We ran r2SCAN meta-GGA on diffusion of the interstitial F along the Σ7 (321)[-111] symmetric tilt grain boundary in CsCl-type RuAl (remark: not checked against measurements; some host atoms leave their sites in the lowest form) and found that its E_seg relative to the same defect in bulk RuAl (negative = bound) is -2.17 eV.